A F_i center in a-La–Si–O (18.2 at.% La, 18.2 at.% Si and 63.6 at.% O) (averaged over sites) was studied in DFT-r2SCAN (remark: the same calculation in HSE06 failed its lab check; a learned potential made the glass), where its charge-state transition level (1-/0) referenced to the VBM equals 0.37 eV.
A Co_Al center in a-Al–Si–O (25 at.% Al, 12.5 at.% Si and 62.5 at.% O) (averaged over sites) was studied in DFT-HSE06 (remark: this method failed its lab check; a learned potential made the glass; HSE06 spreads holes too much in silica), where its charge-state transition level (0/1+) referenced to the VBM equals 0.51 eV, its charge-state transition level (0/1+) under the CBM equals 5.22 eV, its charge-state transition level (1-/0) referenced to the VBM equals 2.64 eV and its charge-state transition level (1-/0) under the CBM equals 3.10 eV.
Within r²SCAN+rVV10, a-Sb0.52Te0.14Se0.21S0.13 (remark: a learned potential made the glass) is found to have a specific heat capacity in the harmonic approximation at 100 K of 0.189 J g⁻¹ K⁻¹, a specific heat capacity in the harmonic approximation at 150 K of 0.215 J g⁻¹ K⁻¹, a specific heat capacity in the harmonic approximation at 200 K of 0.227 J g⁻¹ K⁻¹, a specific heat capacity in the harmonic approximation at 250 K of 0.233 J g⁻¹ K⁻¹, a specific heat capacity in the harmonic approximation at 300 K of 0.236 J g⁻¹ K⁻¹ and a specific heat capacity in the harmonic approximation at 400 K of 0.240 J g⁻¹ K⁻¹.
a-HfAlOxNy (Hf:Al = 80:20, O:N = 50:50) was studied in r²SCAN+rVV10 (remark: a learned potential made the glass; this method failed its lab check; its conductivities tend to be low), where its thermal conductivity at 300 K from Allen-Feldman theory equals 0.784 W/m·K and its coefficient of thermal diffusivity at 300 K equals 0.322 mm²/s.